First-principles data

r²SCAN+rVV10 predicts that a loss peak (mostly the Si-H stretch of SiH2 bonded to two Si; the lower in wavenumber of 2 such) in the infrared difference spectrum (after less before, reacting groups only, field normal to the surface, 20 cm-1 line width) of the step H* + H* → H2(g) (with both atoms from the first of two neighbouring top atoms that aren't dimerised (SiH-H and SiH-H); each site atom also has an outer H) on Si(001)-(2×1) surface covered with adsorbed hydrogen (simulation cell of 2.4 nm²) (remark: the product may have lower forms) has a harmonic wavenumber of 2154 cm-1.

r²SCAN+rVV10 predicts that the band of the Hf-N stretch of N bonded to two C and Hf (mixed with the skeletal bend at N bonded to two C and Hf; the lower in wavenumber of 2 such; one mode per cell) at the reacting site before the step O-H* + O-Hf(C5H5)(NMe2)2* → (O)2Hf(C5H5)(NMe2)* + HNMe2 (earlier: HfCp(NMe2)3 binds at O-H and loses NMe2 as HNMe2) on amorphous SiO₂ with 4.1 OH/nm² (simulation cell of 1.5 nm²) (remark: such values missed their lab check in r2SCAN+rVV10; one small patch, and a learned potential made the glass) has a harmonic wavenumber of 509 cm-1 and an ω_harm (D in place of H) of 452 cm-1.

rev-vdW-DF2 gives the band of the Hf-O stretch of O bonded to two Hf (mixed with the skeletal bend at Hf bonded to two Cl and two O; one mode per cell) at the reacting site after the step O-H* + O-HfCl3* → (O)2HfCl2* + HCl (earlier: HfCl4 binds at O-H and loses Cl as HCl) on hydroxylated m-HfO₂(-111) (2.3 terminal OH and 2.3 μ-OH per nm²) (simulation cell of 1.3 nm²) (remark: such values missed their lab check in r2SCAN+rVV10; the product may have lower forms; less sure, as it couples to atoms that were held) a harmonic wavenumber of 427 cm-1.

r²SCAN predicts that the H-Ti pair (Hᵢ–Ti_{Si}) in beta-Si₃N₄ (charge -1, Cs symmetry, local vibrational mode: the 4th highest of 8, mostly of atoms other than the defect's H) (remark: may lie within the host's longitudinal optical band) has a harmonic wavenumber of 1187 cm-1.